[DFT-PBEsol] LaNi2Pt2Ga6 (Amm2) (remark: doubtful): E_mix (ref. LaPt4Ga6 and LaNi4Ga6, both P-6m2) = -3.259 meV/atom
[SCAN+rVV10] Ta2MoO6(001) (P42/mnm), film thickness 17.0 Å: WF = 3.62 eV
[r2SCAN+D3(BJ)] 2H-TaSe2 (P63/mmc), Sb_{Se}, x_Sb = 2.78% (remark: doubtful: the cells may differ in a second way, such as a distortion that only some of them made, so their differences needn't come from the stated change): DOS near EF (about ±0.4 eV) = 0.558 states/eV per atom
[BEEF-vdW] Ni3Cu4 (C2/m): DOS near EF (about ±0.2 eV) = 0.768 states/eV per atom
[r2SCAN+SOC] Sr2PdZn(11-20) (R3m), film thickness 6.6 Å: DOS near EF (about ±0.2 eV) = 0.598 states/eV per atom
[DFT-PBEsol] In2Ga2As3Sb (Cm), (010) surface, 10.6 Å film: surface energy per unit area = 0.46 J/m2
[optB88-vdW] Ba2YInAg2S2Se4 (C2/m) (remark: doubtful: it includes the strain energy of another functional's geometry): E_f = -1.36 eV/atom
[PET-OMat-S (machine-learned potential)] Fe4Pt3Ni (P4/mmm): min. optical phonon freq. at Γ (imag. as negative) = 62.52 1/cm
[DFT-PBEsol] Ta2CoSi2(100) (C2/m), film thickness 8.4 Å: surface energy per unit area = 2.82 J/m2
[DFT (r2SCAN)] Sc4BiTe2Se (I4/mmm): density ρ = 6.050 g cm⁻³, mean NN distance = 2.833 Å, length of lattice vector a = 5.831 Å, lattice parameter c = 11.67 Å, average distance between Te and its 6 nearest neighbours = 2.922 Å, average distance between Se and its 6 nearest neighbours = 2.842 Å
[hybrid DFT (HSE06)] Ga5AlSb6 (Pmm2), In_{Al}, site fraction 1/4: calculated largest gap near EF = 0.853 eV, calculated energy gap between occupied and unoccupied states = 0.853 eV
[hybrid DFT (HSE06)] PdIn2(010) (Fddd), film thickness 4.9 Å: calculated bandgap energy = 0.00 eV
[r2SCAN+SOC] MgRh2In (P4/mmm): DOS near EF (about ±0.4 eV) = 0.338 states/eV per atom
[DFT-PBEsol] Ta3FeS6 (P6322), Co substituting for Fe, 1 in 4: energy of substitution = 0.20 eV
[DFT (r2SCAN)] CoNiGe4 (Fmmm), Ge_{i} (q = 0), 24 atoms per supercell (remark: doubtful: the result may have an error that comes from the set-up or the analysis): largest displacement magnitude among host-lattice atoms = 2.207 Å
[hybrid DFT (HSE06)] HfTaB4(11-20) (P6/mmm), film thickness 9.3 Å: WF = 4.96 eV
[DFT-PBEsol] Fe2Co2Ni (I4mm): length of lattice vector a = 2.457 Å, lattice parameter c = 17.72 Å, density ρ = 8.950 g cm⁻³, mean NN distance = 2.453 Å, minimum nearest-neighbour distance = 2.448 Å
[hybrid DFT (HSE06)] GaSb (R-3m), Ga_{Sb} (q = 0), 28 atoms per supercell: calculated largest gap near EF = 0.349 eV, calculated energy gap between occupied and unoccupied states = 0.000 eV; vs observed: undoped GaSb (zincblende, F-43m): band gap = 0.67 eV (300 K)
[hybrid DFT (HSE06)] Nb3Se4 (P63/m), Lu_{Nb}, site fraction 1/12: DOS near EF (about ±0.4 eV) = 0.182 states/eV per atom
[DFT (r2SCAN)] Co5Pt4Ni4(100) (I4/m), film thickness 9.2 Å: surface energy per unit area = 2.25 J/m2
[hybrid DFT (HSE06)] IrNi5Zn4(110) (P4/mmm), film thickness 7.4 Å (remark: doubtful: it includes the strain energy of another functional's geometry): surface energy per unit area = 1.84 J/m2
[HISS] FeCo8 (C2/m) (remark: doubtful: the cells may be in different spin or electronic states, so their differences needn't come from the stated change): DOS near EF (about ±0.4 eV) = 0.226 states/eV per atom, electron spin polarization in an energy window around EF = -17.20 %, largest on-site spin moment = 3.405 μB
[hybrid DFT (HSE06)] CuAg3P4Se4 (Pm) (remark: doubtful: it includes the strain energy of another functional's geometry): E_mix (ref. CuPSe and AgPSe, both Pnma) = 7.687 meV/atom
[DFT (r2SCAN)] ordered Sc0.5In0.25Al0.25N(110) (P4mm), film thickness 4.5 Å: calculated direct band gap = 1.878 eV
[hybrid DFT (HSE06)] InSb3Se6(010) (P21/m), film thickness 8.2 Å: valence band maximum below the vacuum level = 5.53 eV
[sX-LDA] Li2O(110) (P42/mnm), film thickness 9.1 Å: valence band maximum below the vacuum level = 4.38 eV
[DFT-PBEsol] SnGe4O9 (C2), neutral Cu interstitial, 28-atom cell, from the pure elements: formation energy E_f = 2.02 eV
[hybrid DFT (HSE06)] Mg3Pt2Sn2 (P63/mmc), Ag_{Mg} (11-fold site), site fraction 1/18: DOS near EF (about ±0.4 eV) = 0.261 states/eV per atom
[HSE12s] BaMgCu2(11-20) (R-3m), film thickness 6.8 Å: calculated bandgap energy = 0.00 eV
[DFT-PBEsol] Mn2Ge(10-10) (P-62m), film thickness 22.3 Å: net magnetization = 1.87 μB/atom
[hybrid DFT (HSE06)] GdNbO4 (C2/c), (010) surface, 16.5 Å film: net magnetization = 1.17 μB/atom
[OFR2] La2Pd6P (R-3m), (0001) surface, 17.0 Å film: DOS near EF (about ±0.2 eV) = 0.496 states/eV per atom